First-principles data

Formula & Symmetry & Method & Result \\
\hline
Co3 Ir1 & #65 & PBEsol & lattice constant a 5.064 Å; lattice constant b 7.076 Å; lattice constant c 2.562 Å; density 13.35 g/cm³; mean distance to the nearest neighbour 2.525 Å; shortest distance from Ir to its first shell of neighbours 2.525 Å \\
ordered GaSb$_{0.75}$As$_{0.25}$ & #160 & PBEsol & density 5.502 g/cm³; mean distance to the nearest neighbour 2.572 Å; lattice constant a 4.250 Å; lattice constant c 41.61 Å; mean distance from the Sb site to its 4 nearest neighbours 2.627 Å \\